Calculated properties

DFT (PBEsol) predicts that Pt5SnSb (P4/mmm) (at 12 GPa) has an average DOS within approximately ±0.2 eV of the Fermi level of 0.402 states/eV per atom. PBEsol+SOC predicts that SrMn3O4 (Cmmm) has an average DOS within approximately ±0.2 eV of the Fermi level of 0.443 states/eV per atom, a max. atomic spin moment m_s of 3.720 μB and a max. abs. orbital moment on a single atom of 0.013 μB. vdW-DF-C09 gives Lu4NO3 (Pm-3m) an average DOS within approximately ±0.2 eV of the Fermi level of 0.298 states/eV per atom, a modulus of rigidity (Hill average) of 105.3 GPa, a Hill-averaged Young's modulus of 262.1 GPa, a C11 of 390.8 GPa, a C12 of 61.69 GPa and a C44 of 77.43 GPa. vdW-DF gives ScTa4Fe5 (P4/mmm) an average DOS within approximately ±0.2 eV of the Fermi level of 0.722 states/eV per atom, a degree of spin polarisation around E_F of 67.80 % and a max. atomic spin moment m_s of 1.101 μB. DFT (PBEsol) predicts that Fe2AuPdNi4 (P4/mmm) has an average DOS within approximately ±0.2 eV of the Fermi level of 1.004 states/eV per atom, a degree of spin polarisation around E_F of -69.50 %, a max. atomic spin moment m_s of 3.015 μB, a MCA energy (positive for easy-axis anisotropy) of -0.027 meV/atom, a magnetocrystalline anisotropy energy per unit volume (positive values favor an easy axis) of -0.363 MJ/m³ and a M_orb for the most magnetic atomic species of 0.063 μB. BEEF-vdW predicts that TiNbSn2As2 (P4mm) has an average DOS within approximately ±0.2 eV of the Fermi level of 0.372 states/eV per atom. SCAN+rVV10 predicts that InSnAs (I4mm) has an average DOS within approximately ±0.2 eV of the Fermi level of 0.464 states/eV per atom and a ⟨v_F⟩ of 10.11 10⁵ m/s. DFT (PBEsol) predicts that LiHfPd2 (Fm-3m) (on the lattice of MgHfPd2) has an average DOS within approximately ±0.2 eV of the Fermi level of 0.618 states/eV per atom, a ⟨v_F⟩ of 5.780 10⁵ m/s, a modulus of rigidity (Hill average) of 17.13 GPa, a Hill-averaged Young's modulus of 48.52 GPa, a C11 of 106.0 GPa and a C12 of 92.23 GPa. vdW-DF-cx gives Y2Zn2Cd (P4/mbm) (remark: doubtful) an average DOS within approximately ±0.2 eV of the Fermi level of 0.893 states/eV per atom. r2SCAN+rVV10 gives MnSnS3 (P21/m) (ferromagnetic) an average DOS within approximately ±0.2 eV of the Fermi level of 0.264 states/eV per atom, a degree of spin polarisation around E_F of -21.29 % and a max. atomic spin moment m_s of 4.131 μB. BEEF-vdW gives Y4AuZn (P4/mmm) (under biaxial strain of -1.2% in the (001) plane) an average DOS within approximately ±0.2 eV of the Fermi level of 1.563 states/eV per atom, a ΔE vs. the undeformed cell of 1.794 meV/atom and a mean in-plane stress (negative in compression) of -0.970 GPa. DFT (PBEsol) gives BaYCu2Ga2 (P-3m1) (+2.4% uniaxial strain along [1-100], other dimensions held) an average DOS within approximately ±0.2 eV of the Fermi level of 0.689 states/eV per atom, a ΔE vs. the undeformed cell of 3.633 meV/atom and a longitudinal stress in uniaxial tension (+) or compression (−) of 2.332 GPa. rev-vdW-DF2 gives niobium (Nb) (under biaxial strain of +0.8% in the (110) plane) an average DOS within approximately ±0.2 eV of the Fermi level of 1.587 states/eV per atom, a ⟨v_F⟩ of 5.391 10⁵ m/s, a ΔE vs. the undeformed cell of 0.920 meV/atom and a mean in-plane stress (negative in compression) of 1.027 GPa. r2SCAN meta-GGA predicts that Mg2LaPt (Cmcm) has an average DOS within approximately ±0.2 eV of the Fermi level of 0.509 states/eV per atom. DFT (PBEsol) gives SrMg2Cd2 (I4/mmm) an average DOS within approximately ±0.2 eV of the Fermi level of 0.576 states/eV per atom, a C11 of 28.31 GPa, a C12 of 43.16 GPa, a C13 of 33.86 GPa, a C33 of 55.71 GPa and a C44 of 20.46 GPa. DFT (PBEsol) predicts that V5W2Cr (I4/mmm) has an average DOS within approximately ±0.2 eV of the Fermi level of 1.101 states/eV per atom.